Calculated properties

crystal & space group & case & method & remark & surface formation energy [J m⁻²] \\
\hline
Co2Pd2Ni3 & Imm2 & (110) surface, 10.4 Å film & r2SCAN & - & 1.78 \\
(100) monoclinic Ir$_3$Mg$_2$Zn$_6$ surface & No. 12 & 8.6 Å thick film & optB86b-vdW & doubtful: it includes the strain energy of another functional's geometry & 1.62 \\
(100) tetragonal CuHfPt$_2$ surface & No. 139 & 7.9 Å thick film & r2SCAN+SOC & doubtful: it includes the strain energy of another functional's geometry & 2.44 \\
(100) monoclinic AgCsS$_3$ surface & No. 15 & 11.2 Å thick film & MACE-MPA-0 (machine-learned potential) & - & 0.29 \\
(10$\bar{1}$0) rhombohedral HfMgSc$_2$ surface & No. 166 & 9.2 Å thick film & PBEsol & - & 1.39 \\
(010) orthorhombic AgIrMoW surface & No. 25 & 15.7 Å thick film & MACE-MPA-0 (machine-learned potential) & - & 1.86 \\
(11$\bar{2}$0) rhombohedral BeCd$_2$S$_4$Zn surface & No. 160 & 5.8 Å thick film & vdW-DF2 & doubtful: it includes the strain energy of another functional's geometry & 0.32 \\
(100) monoclinic ordered AlP$_{0.6}$As$_{0.4}$ surface & No. 5 & 17.6 Å thick film & rSCAN & doubtful: it includes the strain energy of another functional's geometry & 1.61 \\
(110) tetragonal GeMoSi surface & No. 123 & 6.9 Å thick film & HSE06 & doubtful: it includes the strain energy of another functional's geometry & 2.25 \\
Mg2Si & Pnma & (001) surface, 12.0 Å film & HSE06 & doubtful: it includes the strain energy of another functional's geometry & 0.80 \\
(010) triclinic SScSe surface & No. 2 & 9.6 Å thick film & HSE06 & - & 0.23 \\
(110) cubic CaPt$_2$Y surface & No. 225 & 12.1 Å thick film & HSEsol & doubtful: it includes the strain energy of another functional's geometry & 1.04 \\
(010) orthorhombic CuGaSe$_3$Zr surface & No. 63 & 13.4 Å thick film & r2SCAN & - & 0.13 \\
In5AlAs3Sb3 & Amm2 & (110) surface, 8.2 Å film & TM & doubtful: it includes the strain energy of another functional's geometry & 0.50 \\
(001) orthorhombic Bi$_2$Pd$_5$Sr surface & No. 71 & 17.2 Å thick film & r2SCAN+SOC & doubtful: it includes the strain energy of another functional's geometry & 0.88 \\
(10$\bar{1}$0) trigonal Cu$_4$GaPt surface & No. 164 & 10.8 Å thick film & SG4 & doubtful: it includes the strain energy of another functional's geometry & 1.54 \\